DFT results

formula, method, remark, Br···H distance for the cleaved bond in the product [Å], product Mayer bond order for the broken bromine–hydrogen bond, "r_W–Br (new bond, product geometry) [Å]", Mayer bond order of the new W-Br bond in the product, "r_W–H (new bond, product geometry) [Å]", Mayer bond order of the new W-H bond in the product
homogeneous gas reaction in which W(CO)5 oxidatively adds HBr to afford WHBr(CO)5, ωB97X-D3(BJ), the path may end in a higher isomer of the product, 4.12, 0.03, 2.60, 0.79, 1.72, 0.68